Simulation summary

When V_O + H near the interface of a-HfO2 on a-SiO2 (0.8 angstroms inside the SiO2 (amorphous) from interface 1) is calculated with HISS (remark: one site in one model; a metastable level in HSE06; includes a wider rearrangement of the stack; the same calculation in HSE06 missed its lab check), the (0/-1) charge transition level above the a-HfO2 VBM is 3.22 eV.